Computed values

| crystal | symmetry | case | functional | theoretical energy gap [eV] | experimental value |
|---|---|---|---|---|---|
| Ti2AlC MAX phase | P63/mmc | +1.5% biaxial strain in the (10-10) plane | hybrid DFT (HSE06) | 0.00 | unstrained Ti2AlC (MAX phase, P63/mmc): band gap = 0 eV (a metal, no gap) |